Computed values

## ReO3-type tungsten(VI) oxide, substitutional Re impurity at the W site (Re_W), doped with 11.1% rhenium
PBE0 results
remark: doubtful: the cells may differ in a second way, such as a distortion that only some of them made, so their differences needn't come from the stated change
calculated largest energy gap near the Fermi level: 1.793 eV
lab value: undoped WO3 (P21/c): band gap = 2.7 eV

## Zr2Sn3S5Se5 in P3m1
DFT-LDA results
calculated largest energy gap near the Fermi level: 0.268 eV
calculated energy separation between the highest filled and lowest empty states: 0.268 eV

## Ru3Si2Ta2 in #160, substitutional Pd impurity at the Ru site (Pd_Ru) (site 1 of 3), 1 of 12 replaced
DFT (PBEsol) results
calculated largest energy gap near the Fermi level: 0.254 eV
calculated energy separation between the highest filled and lowest empty states: 0.000 eV

## Sc3In3Ga2N8 in C2/m, neutral Ga-on-In antisite (site 2 of 2), 48-atom cell
HISS results
calculated largest energy gap near the Fermi level: 3.055 eV
calculated energy separation between the highest filled and lowest empty states: 3.055 eV

## Ca2LiO6Re in #12
HSE06 hybrid DFT results
calculated largest energy gap near the Fermi level: 3.387 eV
calculated energy separation between the highest filled and lowest empty states: 3.387 eV

## ordered In0.2Ga0.6Al0.2N in #44, neutral N vacancy (V_N) (site 1 of 5), calculated in a cell of 50 atoms
HSE06 hybrid DFT results
calculated largest energy gap near the Fermi level: 2.503 eV
calculated energy separation between the highest filled and lowest empty states: 0.000 eV

## BeO6V2 in #5, neutral vanadium self-interstitial, calculated in a cell of 36 atoms
PBE0 results
calculated largest energy gap near the Fermi level: 3.058 eV
calculated energy separation between the highest filled and lowest empty states: 3.058 eV
net μ_spin per cell: 5 μB

## MgAl2Se4 in P-42m, In substituting for Al, 1 in 8
evGW0@PBEsol results
calculated largest energy gap near the Fermi level: 2.990 eV
calculated energy separation between the highest filled and lowest empty states: 2.990 eV